Calculated properties

Compound & Case & Method & Remark & Stable charge q for E$_V$ ≤ E$_F$ ≤ E$_C$ of Si [e] \\
\hline
Si dangling bond (backed by three Si) with N in place of the Si near the interface of nitrided SiO2 on Si(001) & z = 1.4 Å into Si, with z = 0 at interface 1 & HSE06 & one site in one model; shallow levels aren't counted & 0.00 \\
nitrogen vacancy near the Si$_4$O$_5$N$_2$/Si(001) interface & d = 3.7 Å from interface 2 into a-Si$_4$O$_5$N$_2$, local coordination 3 × Si & TASK & one site in one model; shallow levels aren't counted; the defect moves or rebonds away from this site & 1 \\
O vacancy near the interface of HfO$_2$/SiO$_2$ on the (001) surface of Si & 1.6 Å into the amorphous SiO2 from interface 2, the first interface of SiO2 with HfO2, at a site bonded to 2 Si & r2SCAN & one site in one model; shallow levels aren't counted & 0.00 \\
Si dangling bond (backed by three Si) with added NH2 near the interface of HfO2 on Si(001) & in the silicon, 0.6 Å away from interface 1 with HfO$_2$, top (001) face & r2SCAN & one site in one model; shallow levels aren't counted; a lower structure may be missing; the passivant also bonds to other atoms & 0.00 \\
a Si vacancy near the interface of Si3N4 on Si(001) & 2.5 Å into the Si from interface 2, at a site bonded to 4 Si & r2SCAN & one site in one model; shallow levels aren't counted; includes a wider rearrangement of the stack & 0.00 \\